Calculated properties

According to PBE, monoclinic ordered Mg₀.₂Zn₀.₈O (#8) ((100)-plane biaxial strain: +2%) has a cell volume per atom of 12.6 Å³ per atom.